DFT results

Compound & Space group & Functional & Total magnetic moment per atom [μB per atom] \\
\hline
CuCo3MnZr & #160 & GGA-PBEsol & 0.78 \\